{"compound": "okayamalite (Ca2B2SiO7)", "system": "uniaxially strained by -2% along [100]", "method": "DFT-r2SCAN", "remark": "doubtful", "harmonic mean of the directional hole effective masses [mₑ]": 3.436}
{"compound": "NbMoIr6", "space_group": "P-6m2, No. 187", "method": "LAK", "DOS within ~0.2 eV of EF [states/eV per atom]": 0.468}
{"compound": "K2BrI", "space_group": "P4/mmm", "method": "DFT (LDA)", "calculated minimum vertical band gap [eV]": 3.959}
{"compound": "Hf4SnSe5Te5", "space_group": "P3m1, No. 156", "method": "rev-vdW-DF2", "DOS within ~0.4 eV of EF [states/eV per atom]": 0.280}
{"compound": "C8H4Cr2Se8P2", "space_group": "Cmce", "method": "LDA+U", "mean atomic volume [Å³/atom]": 19.0}
{"compound": "Fe3Ir2Pt4Ni3", "space_group": "P2/m, No. 10", "system": "at the lattice parameters of Fe3Co2Pt4Ni3", "method": "DFT-HSE06", "magnetization M [Bohr magnetons per atom]": 1.36}
{"compound": "ScAl2BP4", "space_group": "Imm2", "method": "DFT-HSE06", "calculated bandgap [eV]": 0.00}
{"compound": "CuPdFeF6", "space_group": "P42nm, No. 102", "method": "PBE+U", "mean atomic volume [Å³/atom]": 13.2}
{"compound": "CaPdCuGa2", "space_group": "I-4m2, No. 119", "system": "at 2.5 GPa", "method": "DFT-r2SCAN", "DOS within ~0.2 eV of EF [states/eV per atom]": 0.448}
{"compound": "Nb2MoNi", "space_group": "Fm-3m, No. 225", "method": "PET-OMat-S (machine-learned potential)", "K0 [GPa]": 183}
{"compound": "Pb2ZnO2Cl2", "space_group": "C2/m", "system": "-1.5% biaxial strain in the (001) plane", "method": "rev-vdW-DF2", "calculated minimum vertical band gap [eV]": 2.711}
{"compound": "WMoSSe3", "space_group": "Pm, No. 6", "system": "uniaxially strained by -1.6% along [010]", "method": "r2SCAN+D3(BJ)", "mean atomic volume [Å³/atom]": 19.7}
{"compound": "MgMn4SeTe4", "space_group": "R3m, No. 160", "method": "PET-OMat-S+D3(BJ) (machine-learned potential)", "Hill-averaged shear modulus GH [GPa]": 8.34, "aggregate Young's modulus Y (VRH) [GPa]": 23.19, "elastic stiffness coefficient c11 [GPa]": 49.08, "elastic stiffness coefficient c12 [GPa]": 28.44, "elastic stiffness coefficient c13 [GPa]": 26.24, "elastic stiffness coefficient c33 [GPa]": 56.54}
{"compound": "Mn2CoZn", "space_group": "F-43m, No. 216", "method": "r2SCAN+rVV10", "remark": "not the ground state", "magnetization M [Bohr magnetons per atom]": 2.08}
{"compound": "Fe3CoNi12", "space_group": "P4/mmm, No. 123", "method": "DFT-r2SCAN", "DOS within ~0.4 eV of EF [states/eV per atom]": 0.746, "spin polarization near the Fermi level [%]": -61.83, "largest on-site spin moment [μ_B]": 3.172}
{"compound": "Pt3PdSe8", "space_group": "R-3m, No. 166", "method": "r2SCAN+D3(BJ)", "E_f [eV atom⁻¹]": -0.40}
{"compound": "AuCu2Li", "space_group": "I-4m2", "method": "WC", "E_f [eV atom⁻¹]": -0.16}
{"compound": "C8H28F6N2O4V2", "space_group": "P-1, No. 2", "system": "at 2 GPa", "method": "HSE06+D3(BJ)", "largest on-site spin moment [μ_B]": 1.047}
{"compound": "CaSbAsO6", "space_group": "P312, No. 149", "method": "DFT-PBEsol", "lowest Γ-point phonon frequency excluding acoustic modes (imaginary reported as negative) [1/cm]": 155.4, "mean clamped-ion dielectric constant": 3.637, "directionally averaged long-wavelength refractive index": 1.907, "birefringence (ne − no)": -0.201}
{"compound": "FeCSi", "space_group": "C2/m, No. 12", "system": "ferromagnetic", "method": "WC", "DOS within ~0.4 eV of EF [states/eV per atom]": 0.445, "spin polarization near the Fermi level [%]": -7.12, "largest on-site spin moment [μ_B]": 0.568}
{"compound": "InSiTe3", "system": "two-dimensional structure", "method": "DFT-HSE06", "electron affinity [eV]": 4.22}
{"compound": "Nb3Ru3Ge2Si", "space_group": "P31m, No. 157", "method": "PET-OMat-S (machine-learned potential)", "lowest Γ-point phonon frequency excluding acoustic modes (imaginary reported as negative) [1/cm]": 29.00}
{"compound": "CsAlAsH", "space_group": "P3m1, No. 156", "system": "ε_biax = +0.8% in the (0001) plane", "method": "DFT-r2SCAN", "me* [mₑ]": 0.20}
{"compound": "BaCoSe2O8", "space_group": "R-3, No. 148", "system": "parallel spin configuration", "method": "DFT-r2SCAN", "mean atomic volume [Å³/atom]": 13.7}